{"formula": "silver scandium chromium oxide AgScCr2O8", "sg": "I-4m2", "xc": "r²SCAN", "maximum thickness-shear electromechanical coupling coefficient k² [%]": 4.3, "maximum e31,f of a clamped film [C m⁻²]": 0.55, "highest piezoelectric harvester figure of merit [GPa]": 2.0}
{"formula": "gallium aluminum telluride GaAl2Te3", "sg": "C2/m", "case": "temperature: 300 K", "xc": "r2SCAN+rVV10", "heat-carrier mean free path (median) [nm]": 58, "median vg of heat-carrying phonons [km s⁻¹]": 1.6, "median lifetime of the phonons responsible for heat conduction [ps]": 34}
{"formula": "LiTcO4·3H2O", "sg": "P63mc", "case": "p-type conduction", "xc": "r2SCAN+SOC", "remark": "The holes are so heavy that they may hop rather than move in bands, which the calculation assumes", "highest power factor normalised by the relaxation time at 300 K [×10¹⁰ W/(m K² s)]": 11, "highest power factor normalised by the relaxation time at 600 K [×10¹⁰ W/(m K² s)]": 17, "highest power factor normalised by the relaxation time at 900 K [×10¹⁰ W/(m K² s)]": 18}
{"formula": "strontium tin fluoride SrSnF6", "sg": "R-3", "xc": "r²SCAN", "remark": "without LO-TO splitting", "top zone-centre optical mode [cm^-1]": 608}
{"formula": "SrS3 (strontium trisulfide)", "sg": "Aea2", "xc": "r2SCAN+rVV10", "ω_max [cm^-1]": 483, "maximum ωLO(Γ) [cm^-1]": 483, "phonon band centre [cm^-1]": 195, "θD (from mean phonon frequency) [K]": 374, "widest phononic band gap [cm^-1]": 194, "zero-point energy correction [meV/atom]": 36.2}
{"formula": "sulvanite-type copper vanadium telluride", "sg": "P-43m", "xc": "r2SCAN+rVV10 and r2SCAN", "ν of the strongest IR band [cm^-1]": 98, "absolute infrared intensity of the most intense band [km/mol]": 80.3, "total IR intensity [km/mol]": 139, "ωLO,max [cm^-1]": 295}
{"formula": "pyrochlore Tl2Pt2O7", "xc": "HSE06+SOC", "intrinsic charge-carrier density (ni, 900 K) [per cm³]": 1.9e+15}
{"formula": "strontium scandium phosphide Sr3ScP3", "sg": "Pnma", "case": "temperature: 300 K", "xc": "r2SCAN+rVV10", "median group velocity of heat-carrying phonons along the direction of lowest thermal conductivity [km s⁻¹]": 1.5, "median relaxation time of heat-carrying phonons along the lowest-κ direction [ps]": 12}
{"formula": "AgAlS2 (silver thioaluminate)", "sg": "P3m1", "xc": "r²SCAN", "pressure coefficient dω/dp of the highest optical phonon [cm-1/GPa]": 6.1, "mode Grüneisen parameter of the highest-frequency phonon": 1.16, "minimum of −∂ln ωi/∂ln V over modes with ωi ≥ 50 cm-1": 1.16, "volumetric elastic modulus [GPa]": 84}
{"formula": "DyBi2O4I", "sg": "P4/mmm", "case": "temperature: 600 K", "xc": "r²SCAN", "median group velocity of heat-carrying phonons along the direction of lowest thermal conductivity [km s⁻¹]": 1.5, "median relaxation time of heat-carrying phonons along the lowest-κ direction [ps]": 19}
{"formula": "titanium tin oxide Ti3SnO8", "sg": "P2", "xc": "HSE", "clamped-ion dielectric permittivity ε(∞)": 5.32, "refractive index n": 2.31, "optical anisotropy Δn": 0.138, "below-gap reflectance": 0.156, "clamped-ion polarisability [Å³ per formula unit]": 18.0}
{"formula": "CrNbSe4S", "sg": "P21/m", "case": "temperature: 600 K", "xc": "r2SCAN+rVV10", "remark": "metallic, and in good metals electrons carry most of the heat; the lattice part leaves out scattering by electrons, so may be too high", "phonon thermal conductivity [W/m-K]": 2.8, "lattice thermal conductivity κl in the absence of isotopic disorder [W/m-K]": 2.8, "phonon thermal conductivity for a grain size of 100 nm [W/m-K]": 2.2, "phononic thermal diffusivity [mm²/s]": 1.4, "volumetric heat capacity at constant volume [MJ/(m³ K)]": 1.94, "heat-capacity-weighted anharmonic linewidth (% of frequency)": 1.9}